Calculated properties

[r2SCAN] Mn2Pd4Pt3 (C2/m): nearest neighbours (Mn–Pt) = 2.72 Å, nearest neighbours (Mn–Pd) = 2.73 Å, nearest neighbours (Pd–Pt) = 2.75 Å
[r²SCAN shifted to the HSE06 gap] Ca2YOsO6 (P21/c): calculated onset above band gap = 0.48 eV, onset of direct absorption at 10 per μm = 3.02 eV, direct absorption at 589 nm = 0.00 per μm, efficiency of an ideal solar cell 0.5 μm thick by direct absorption = 5.3 %
[r2SCAN] Mg2CuAu4 (I4/mmm): shear modulus = 28.0 GPa, Young's modulus = 77.3 GPa, Poisson ratio = 0.38, density = 12.1 g/cm³, hydrostatic bulk modulus = 105 GPa, universal anisotropy index = 1.6
[r²SCAN+rVV10] KAtBr4 (I4/mcm): energy of formation = -0.8 eV/atom
[r2SCAN] Sc4IrGa3 (Pmm2) (remark: metallic, and in good metals electrons carry most of the heat): bulk over shear modulus = 2.13, longitudinal sound speed = 4.82 km/s, transverse sound speed = 2.59 km/s, mean sound speed = 2.89 km/s, Debye temperature = 323 K, minimum lattice thermal conductivity = 0.78 W/(m K)
[r2SCAN] Rh2Pt4Sb (C2/m): resistivity times mean free path along worst axis = 21.4 ×10⁻¹⁶ Ω m²
[r2SCAN] InSn2 (I4/mmm): colour CIELAB (L*) = 95, colour CIELAB (a*) = -1, colour CIELAB (b*) = 0.00, colour CIELAB (C*) = 1
[r2SCAN] BaAu6Ge3 (R3): resistivity times mean free path along worst axis = 21.5 ×10⁻¹⁶ Ω m²
[r²SCAN+rVV10 shifted to the HSE06 gap] C24H16Au2N8Pt (P-1): refractive index at long wavelengths = 2.00, electronic permittivity = 3.99, refractive index at 589 nm = 2.10, birefringence at long wavelengths = 0.497, birefringence at 589 nm = 0.561, onset of direct absorption at 1 per μm = 2.70 eV
[r2SCAN] CrThSe3 (Pnma): field gradient Vzz (Cr) = -2.01 ×10²¹ V/m², field gradient's asymmetry (Cr) = 0.49, quadrupole coupling size (Cr) = 7.29 MHz, highest NQR line (Cr) = 3.79 MHz, field gradient Vzz (Th) = -20.8 ×10²¹ V/m², field gradient's asymmetry (Th) = 0.40
[r2SCAN] Ag2InGa6 (C2/m): reflectance (450 nm) = 82 %, reflectance (550 nm) = 82 %, reflectance (633 nm) = 80 %, reflectance (650 nm) = 80 %
[r²SCAN+U] CaCuCo2F8 (Cmmm): energy of formation = -2.7 eV/atom
[r²SCAN+rVV10] TaTe5 (Cmcm): interband ε2 (0.5 eV) = 50, interband ε2 (0.75 eV) = 27, interband ε2 (1 eV) = 24, interband ε2 (1.25 eV) = 15, interband ε2 (1.5 eV) = 10, interband ε2 (2 eV) = 9.8
[r2SCAN] Na2Zn3SnAs4 (Cm): mean Bader basin volume (Na) = 10.0 Å³, mean Bader basin volume (Zn) = 16.2 Å³, mean Bader basin volume (Sn) = 23.8 Å³, mean Bader basin volume (As) = 33.2 Å³
[r2SCAN] BaNb2F12 (P1): electron mass (at 14° from the normal to the ac plane) = 37 m_e
[r2SCAN] LaYSc2Se4 (P2/m): interband ε2 (3 eV) = 1.3, interband ε2 (5 eV) = 7.5